DFT results

a shorted capacitor of tetragonal (P4mm) BaTiO3 (001) between Ni-ended NiAl(001) electrodes, 17 cation planes thick, ending in TiO2, CsCl-type NiAl strained to fit the film, abrupt single-domain model, planes counted from the interface that the polarization points away from by r2SCAN+rVV10 (remark: not checked against measurements) → average Bader charge of the cations in cation plane 1 2.15 e, average Bader charge of the cations in cation plane 2 1.57 e, average Bader charge of the cations in cation plane 3 2.29 e, average Bader charge of the cations in cation plane 4 1.56 e, average Bader charge of the cations in cation plane 5 2.29 e, average Bader charge of the cations in cation plane 6 1.56 e
V_O with 2 added H near the a-Al₂O₃/a-InGa₃Zn₂O₈ interface, z = 0.4 Å into amorphous Al₂O₃, with z = 0 at interface 2 by HSE06 (remark: one site in one model; the passivant doesn't stay bonded at the defect) → total spin magnetisation in charge state +4 0.00 μ_B
cyclo[C(CH2CH3)CH2CH2CH2CH2CH2] adsorbed on Ru(10-11) by rev-vdW-DF2 (remark: this method missed its lab check) → E_f (vs. CH₄(g), H₂(g)) 4.73 eV
Cu (111), bare, inhibitor layer of p-toluidine (bound by toluidine → C7H8N* + ½ H2), 1.48 nm² supercell by rev-vdW-DF2//r2SCAN+rVV10 (remark: r2SCAN+rVV10 missed its lab check on layers' densities and losses) → coverage-dependent reaction energy per added molecule (0 to 0.7 molecules per nm²) -0.21 eV, coverage-dependent reaction energy per added molecule (0.7 to 1.3 molecules per nm²) -0.19 eV, coverage-dependent reaction energy per added molecule (1.3 to 2 molecules per nm²) -0.21 eV, coverage-dependent reaction energy per added molecule (2 to 2.7 molecules per nm²) -0.25 eV, coverage-dependent reaction energy per added molecule (2.7 to 3.4 molecules per nm²) -0.38 eV, coverage-dependent reaction energy per added molecule (3.4 to 4 molecules per nm²) -0.25 eV
Langmuir–Hinshelwood step Ni(CH₂CHCH₂)* + H* → Ni* + CH₃CHCH₂* on Si-terminated NiSi₂(111) by harmonic transition-state theory on optB88-vdW//rev-vdW-DF2 (remark: the same calculation in rev-vdW-DF2 missed its lab check on barriers; the saddle is only one stage's, and another may be higher; DFT didn't follow the whole path) → log10 k_fwd (s⁻¹ per site, unit coverages) at 200 °C -9.1, log10 k_fwd (s⁻¹ per site, unit coverages) at 300 °C -5.2, log10 k_fwd (s⁻¹ per site, unit coverages) at 400 °C -2.4, log10 of the reverse reaction rate per site in s⁻¹ at unit coverages and 300 °C -3.3
cluster of 4 Mo atoms on a MoTe₂ monolayer, unreacted adsorbed state by HSE06+D3(BJ)//r2SCAN+rVV10 (remark: the same calculation in r2SCAN+rVV10 missed its lab check; the program warned about an electronic state) → energy of the heaped or upright form less the flat-lying form -0.41 eV
Mg-Si co-doped wurtzite Al₀.₆₇Sc₀.₃₃N with 4.17% Mg and 4.17% Si on the cation sites, 0 GPa, Al₂₈Sc₁₆Si₂Mg₂N₄₈ quasirandom supercell, single configuration by r2SCAN+rVV10 → static relative permittivity ε_r normal to c at constant strain 9.48, static dielectric constant along c at fixed strain 12.87
silicon–chlorine bond cleavage in SiH₃-Cl by HF under aqueous conditions, microsolvated by 3 extra waters, 1 mol/L etchant, associative route by DLPNO-CCSD(T)/CBS//B3LYP-D4 plus ωB97M-V/SMD solvation (remark: this method missed its lab check; rough, as its top isn't a saddle) → ΔG‡(25 °C, largest rise from reactants or any earlier minimum) 42.7 kJ/mol, log10 of the Eyring rate constant per bond (s⁻¹) at 25 °C and 1 M etchant 5.3